Computed values

| compound | symmetry | system | functional | adsorption energy of COOH by r2SCAN [eV] | adsorption energy of HCOO by r2SCAN [eV] | adsorption energy of COOH less that of HCOO by r2SCAN [eV] |
|---|---|---|---|---|---|---|
| (010)-oriented Fe4MnNSe4 surface | P2/c, no. 13 | slab: large | r2SCAN | 0.24 | -0.54 | 0.79 |